Calculated properties

r2SCAN+rVV10 gives a surface Cu atom (bonded to 9 Cu, and to F of the adsorbate; level with the adsorbate-free surface's top heavy atom; one of 5 alike) beside reacted GeF4 (split into F3Ge (on Cu) and F (on Cu)) on uncovered (111) face of copper (adsorbed at a surface density of 1.14 × 10¹⁴ per cm²) (remark: other products may be lower) a shortest Cu–Cu bond of 2.47 Å, a d_max(Cu–Cu) of 2.63 Å and a distance from surface Cu to the bonded F atom of the adsorbate of 2.05 Å.